Ag4MoWO8 in F-43m, #216
functional: SCAN+rVV10
remark: doubtful: the cell and its end members may not have kept one structure
ΔE_mix vs. Fd-3m Ag2MoO4 and Fd-3m Ag2WO4: 0.107 meV per atom